non-crystalline GeS$_2$, reaction S-S + HCl → S-Cl + H-S of one molecule with one S-S bond, at one 2.06 Å bond picked for a low product, with the attacked S bonded to 1 S and 1 Ge, and the leaving S to 1 S and 1 Ge at an angle of 114° to the bond, with the molecule beside it, before it reacts by r2SCAN+rVV10 (remark: a learned potential made the glass) => distance from the attacked S to the leaving S 2.06 Å, distance from the attacked S to the molecule's Cl 4.13 Å, distance from the molecule's Cl to the transferred H 1.30 Å, distance from the leaving S to the transferred H 7.08 Å